Simulation summary

In the lab, CuZr (Pm-3m) shows a = 3.262 Å (CsCl type). In the lab, CuZr (amorphous) shows a density of 7.404 g/cm³.
Q: What does DFT (PBEsol) give for CsCl-type CuZr?
A: The cell length a is 3.227 Å, the crystal density is 7.651 g cm⁻³, the average nearest-neighbor distance is 2.794 Å and the d_min(Cu–any atom) is 2.794 Å.

Q: What does DFT (PBEsol) give for AsInPSb (Pmm2, No. 25) (lattice fixed to that of InGaPAs)?
A: The DOS within ~0.2 eV of EF is 0.487 states/eV per atom.

Task: estimate the DFT (PBEsol) result for BaMoO₈P₂ (C2/m, No. 12) (uniaxial strain ∥ [001]: +1%).
Answer: net magnetization 0.2 Bohr magnetons per atom

Task: estimate the DFT (PBEsol) result for Pb2ZrTiO6 (P4/mmm).
Answer: theoretical electronic band gap 1.6 eV

Task: estimate the DFT (PBE) result for Al₂CS (R3m, No. 160).
Answer: total (electronic + ionic) dielectric constant 11

Task: estimate the PET-OMat-S (machine-learned potential) result for GeO₄Ti (F4̄3m, No. 216).
Answer: polycrystalline longitudinal sound velocity 7.567 km s⁻¹, speed of sound (shear waves, polycrystal) 3.128 km s⁻¹ and θD^el 369.8 K

Q: What does DFT (PBEsol) give for C₂HfSi (P3m1, No. 156)?
A: The cell length a is 3.354 Å, the cell parameter along the c axis is 5.318 Å, the crystal density is 7.390 g cm⁻³, the average nearest-neighbor distance is 1.945 Å, the shortest Hf–neighbor distance in the first coordination shell is 2.071 Å and the longest Hf–neighbour distance in the first coordination sphere is 2.226 Å.

Q: What does MACE-MPA-0 (machine-learned potential) give for Ge3Si3N8 (Pm)?
A: The enthalpy of formation is -0.6 eV/atom.